| formula | case | functional | remark | ΔE(upright or heaped − flat-lying) [eV] |
|---|---|---|---|---|
| Re_6 cluster on the clean distorted cubic TaN(100) surface | adsorbed without reacting with the surface | GGA-PBEsol | the same calculation in r2SCAN+rVV10 missed its lab check; rests on an intact structure that is metastable against reacting with the surface; a soft, vacancy-free slab, unlike the real crystal; the flat form isn't level | -0.50 |